Simulation summary

HSE06 gives rhombohedral F6Li2V in R-3, No. 148 a calculated band gap of 3.38 eV.
HSE06 gives tetragonal Al3MgN5Sn in I-4, No. 82 a calculated band gap of 3.38 eV.
HSE06 gives LiMgB15C3N12 in P-3 a calculated band gap of 1.69 eV.
HSE06 predicts that orthorhombic AlBe2SbTe2 in Cmc21, No. 36 has a calculated band gap of 2.14 eV.
DD-r2SCANH with spin-orbit coupling gives hexagonal Ba4ClF12ISr3 in P-6, No. 174 a calculated band gap of 8.13 eV.
r2SCAN predicts that hexagonal BePo (beryllium polonide) in P63mc, No. 186 has a calculated band gap of 2.11 eV.
HSE06 predicts that trigonal Ge11MoSe4Te8 in P3m1, No. 156 has a calculated band gap of 0.00 eV.
HSE06 gives triclinic Al16Li16S2Se37Zn8 in P1, No. 1 a calculated band gap of 3.18 eV.
DD-r2SCANH with spin-orbit coupling gives triclinic AsCa4HfS23Sc7Zr4 in P1, No. 1 a calculated band gap of 2.07 eV.
r2SCAN predicts that HfPt2CdAs2 in I-42d has a calculated band gap of 0.00 eV.
an optimally tuned hybrid with spin-orbit coupling gives monoclinic BaCa4O14Rb6Zr3 in C2/m, No. 12 a calculated band gap of 5.60 eV.
HSE06 predicts that Tl3InO6 in Ia-3 has a calculated band gap of 0.77 eV.
r2SCAN gives RaSm63 in Fm-3m (remark: 4f levels left out) a calculated band gap of 0.00 eV.
HSE06 predicts that Sr2CeOsO6 in P21/c has a calculated band gap of 1.24 eV.
HSE06 predicts that tetragonal CsCu2NbS2Se2 in P-4, No. 81 has a calculated band gap of 2.64 eV.
DD-RSH-CAM with spin-orbit coupling predicts that orthorhombic WF6 (tungsten hexafluoride) in Pnma, No. 62 has a calculated band gap of 10.51 eV.
HSE06 gives monoclinic HfK2MgTe4 in P2/m, No. 10 a calculated band gap of 1.04 eV.
r2SCAN gives monoclinic In2S2Se in Cm, No. 8 a calculated band gap of 0.58 eV.
HSE06 gives monoclinic O6PbZr2 in Pc, No. 7 a calculated band gap of 2.22 eV.
r2SCAN gives hexagonal BaPd5 in P6/mmm, No. 191 a calculated band gap of 0.00 eV.
HSE06 gives orthorhombic Be4MgS3Se2 in Cmc21, No. 36 a calculated band gap of 4.29 eV.
HSE06 predicts that monoclinic In4SeTe3 in P2/c, No. 13 has a calculated band gap of 0.00 eV.
r2SCAN+rVV10 predicts that PrLuO3 in Pnma (remark: 4f levels left out) has a calculated band gap of 4.99 eV.
HSE06 gives orthorhombic Be2InLiTe4 in Pmn21, No. 31 a calculated band gap of 1.98 eV.